Computed values

| Formula | Space group | System | Theory | Remark | Result |
|---|---|---|---|---|---|
| Rh | Fm-3m | Ta substituting for Rh at the unstable stacking fault for 1/6[11-2] slip on (111) | r²SCAN | - | tantalum Bader net charge at the nearest site to the fault plane 1.61 e; nearest-neighbour distance of Ta at the site closest to the fault plane 2.63 Å; Q_Bader(Ta), far from the fault 1.62 e; nearest-neighbor distance of Ta far from the fault 2.681 Å; relaxation volume at a bulk-like site far from the fault plane 3.5 Å3 |
| structurally distorted (100)-oriented cubic TaN with a bare surface | - | surface Ta atom (bonded to 5 N, and to O of the adsorbate; 0.5 Å below the adsorbate-free surface's top heavy atom; one of 2 alike) beside intact adsorbed O2, surface coverage 0.65 nm⁻² | r2SCAN on r2SCAN+rVV10 geometries | the thin slab distorts; the surface is metastable, as it has a lower form; at best metastable, as a reacted form is lower | Ta Bader charge (ground state) 2.04 e; q_Bader(Ta) with the core hole (hole charge included) 1.57 e |
| HfN | Fm-3m | Ta on Hf's site | r²SCAN | - | Ta Bader charge 1.70 e; local magnetic moment on Ta 0.0 μB; trace of the relaxation volume tensor -2.0 Å3; closest Ta-N contact 2.28 Å |
| adsorbate-free Ta(110) | - | surface Ta atom (bonded to 10 Ta, and to Cl of the adsorbate; level with the adsorbate-free surface's top heavy atom; one of 2 alike) beside reacted HCl (split into Cl (on Ta) and H (on Ta)), surface coverage 0.81 nm⁻² | r2SCAN on r2SCAN+rVV10 geometries | other products may be lower | Ta Bader charge (ground state) 0.07 e; q_Bader(Ta) with the core hole (hole charge included) -0.61 e |
| Ru(0001)-(2×2) with 0.25 ML of O in hcp sites | - | Ta atom (bonded to 5 F, and to O of the surface) of intact adsorbed TaF5, surface coverage 0.99 nm⁻² | r2SCAN on r2SCAN+rVV10 geometries | - | Ta Bader charge (ground state) 3.13 e; q_Bader(Ta) with the core hole (hole charge included) 2.88 e; number of electrons gained by the adsorbate on core-hole formation from Bader analysis, which overestimates the charge transfer 0.93 |
| one tantalum atom on a suspended hexagonal BN single layer with a four-atom nanopore centred on a missing N site, its three neighbours also missing | - | at the site where it adsorbs | r2SCAN+rVV10 | - | net Bader charge of Ta 2.20 e; Hirshfeld magnetic moment of Ta 0.99 μB; N↑ − N↓ 1 μB; shortest Ta–N distance d_min 1.97 Å; shortest Ta–B distance d_min 2.63 Å |
| α-cristobalite SiO2(101) with 4.9 single silanols per nm² | - | Ta atom (bonded to 5 F, and to O of the surface) of intact adsorbed TaF5, coverage 0.61 per nm² | r2SCAN on r2SCAN+rVV10 geometries | - | Ta Bader charge (ground state) 3.14 e |
| AlIr | Pm-3m | Ta substituting for Al at the (110) antiphase boundary, fault vector 1/2[1-11], slid laterally off the ideal configuration | r²SCAN | - | tantalum Bader net charge at the nearest site to the fault plane 1.66 e; nearest-neighbour distance of Ta at the site closest to the fault plane 2.566 Å; Q_Bader(Ta), far from the fault 1.72 e; nearest-neighbor distance of Ta far from the fault 2.623 Å; relaxation volume at a bulk-like site far from the fault plane 8.2 Å3 |
| monoclinic HfO₂(001) film with TaN(001) top and bottom electrodes | - | Ta atom (bonded to 5 N at 2.06 to 2.51 Å and 1 O at 2.13 Å; in the electrode's outer plane) in a stack | r²SCAN | one small model of the interface; the stack has a lower, rebuilt form | Ta Bader charge (ground state) 2.19 e |
| one Ta atom on free-standing pristine monolayer 1H-TaS2 | - | where it lands | rev-vdW-DF2 | - | net Bader charge of Ta 1.22 e; Hirshfeld magnetic moment of Ta 0.00 μB; N↑ − N↓ 0 μB; shortest Ta–S distance d_min 2.27 Å; nearest-neighbour Ta-Ta distance 2.93 Å |
| Ta_Ti in a-Ti₄₂Si₈N₅₀ | - | site average | r²SCAN | a learned potential made the glass | net Bader charge of Ta 1.94 e; volume enclosed by the zero-flux surfaces around Ta 12.4 Å3; magnetic moment of Ta 0.0 μB; NN distance around Ta 2.04 Å |
| Ta on Ti's site in amorphous TiN | - | mean over sites | r²SCAN | a learned potential made the glass | net Bader charge of Ta 1.86 e; volume enclosed by the zero-flux surfaces around Ta 13.3 Å3; magnetic moment of Ta 0.0 μB; NN distance around Ta 2.04 Å |